Calculated properties

formula & case & theory & remark & equilibrium defect charge for any Fermi-level position within the band gap of monolayer WSe$_{2}$ [e] \\
\hline
an O dangling bond (backed by two Hf) with Cl in place of the O near the interface of amorphous HfO2 on monolayer WSe2 & 1.5 Å into the amorphous HfO2 from interface 1 & HISS & one site in one model; shallow levels aren't counted & 0.00 \\